DFT results

According to HSE06, TaWIrCo5 (#38) (remark: without LO-TO splitting) has a highest zone-center phonon frequency of 308 cm⁻¹.